First-principles data

formula & case & theory & remark & initial-state ΔBE(In 1s) vs. the In mean in the defect-free film [eV] & In 1s binding energy shift in the initial-state approximation, relative to the same atom without the defect [eV] \\
\hline
amorphous form of InGaZnO₄ & In atom (neighbours O at 2.09, 2.10, 2.11, 2.11 and 2.18 Å; nearest metal In at 3.05 Å; 2.42 Å from the defect) at an O vacancy (charge +2; the missing O was bonded to 2 In, 1 Ga and 1 Zn; nearest metals Ga at 2.2 Å, Zn at 2.4 Å, In at 2.4 Å, In at 3.0 Å and Zn at 3.4 Å) & r²SCAN & not checked against measurements; a learned potential made the glass; without the cell's charged background, about 0.2 eV higher per unit of positive charge; with the core hole its sign may differ & 0.06 & 0.48 \\